Computed values

## amorphous InGaZnO4, O atom (neighbours Ga at 1.95 Å (which has 4 O), Zn at 2.04 Å (4 O), Zn at 2.07 Å (5 O), In at 2.10 Å (5 O)), melt-quench model no. 1, without defects, 1 eV smearing, energy calibration from the experimental ZnO peak position
LAK with a full core hole on r2SCAN geometries results
remark: not checked against measurements; a learned potential made the glass
O K-edge σ_abs at peak 1 of 3: 0.94 Mb
maximum cross-section σ_max of O K-edge absorption peak 2 of 3: 0.84 Mb
photoabsorption cross-section σ at the 3rd of 3 O K-edge peaks: 0.87 Mb